Simulation summary

## HfNbTa₄Si₁₂ (I222)
DFT-PBEsol results
volume per atom: 14.5 Å³/atom